Simulation summary

We ran r2SCAN shifted to the HSE06 gap + spin-orbit coupling on Bi2F8Zn (C2/m) and found that its refractive index n for 589 nm light polarised at 7° to the c axis is 1.68, its n (E ∥ b, λ = 589 nm) is 1.69 and its index of refraction at 589 nm approximately perpendicular to the bc-plane is 1.71.
We ran r2SCAN shifted to the HSE06 gap on K3O6SbSr2 (C2/m) and found that its refractive index approximately perpendicular to (001) at a wavelength of 589 nm is 1.76, its 589 nm refractive index along an indicatrix axis inclined at 3° to a is 1.79 and its n (E ∥ b, λ = 589 nm) is 1.79.